DFT (PBEsol) gives Sr2ZrSnO6 (I4/m) (remark: doubtful: it includes the strain energy of another functional's geometry) an alloy formation enthalpy from the I4/mcm parent compounds SrSnO3 and SrZrO3 of -20.95 meV/atom.